When a surface Ru atom (bonded to 6 Al and 4 Ru, and to Ti of the adsorbate; 0.1 Å below the adsorbate-free surface's top heavy atom) beside intact adsorbed TiBr4 on pristine RuAl(110) (1.00 nm⁻² coverage) is calculated with RPBE ΔSCF on r2SCAN+rVV10 geometries (remark: its lab check passed, but had no case like this; partly dissociated, with a bond stretched by over 18%; its calibration, in a metal, may not carry over; at best metastable, as a reacted form is lower), the Ru 3d5/2 binding energy (referenced to the Fermi level, calibrated to one measured line) is 279.19 eV.
When a surface Ru atom (bonded to 9 Ru, and to Br of the adsorbate; level with the adsorbate-free surface's top heavy atom; one of 4 alike) beside intact adsorbed TiBr4 on bare Ru(0001) (coverage 0.99 per nm²) is calculated with r2SCAN ΔSCF on r2SCAN+rVV10 geometries (remark: its lab check passed, but had no case like this; partly dissociated, with a bond stretched by over 18%), the Ru 3d5/2 binding energy (referenced to the Fermi level, calibrated to one measured line) is 279.63 eV, the ΔBE(Ru 3d5/2) vs. the substrate peak is -0.36 eV, the Ru 3d5/2 core-level shift excluding final-state screening, relative to the same line of the substrate is -0.30 eV and the core-hole screening contribution to the Ru 3d5/2 BE shift relative to the substrate signal is -0.06 eV.
When a Ru atom (in C8H10O2Ru; bonded to 6 C, and to W of the surface) of the adsorbed product of the step Ru(dmbd)(CO)3 → Ru(dmbd)(CO)2* + CO* (dmbd = 2,3-dimethylbutadiene) on clean (110) surface of tungsten (0.88 nm⁻² coverage) is calculated with r2SCAN ΔSCF on r2SCAN+rVV10 geometries (remark: its lab check passed, but had no case like this; its calibration, in a metal, may not carry over; the product may have lower forms; less sure for a transition metal in a compound), the Ru 3d5/2 binding energy (referenced to the Fermi level, calibrated to one measured line) is 279.95 eV.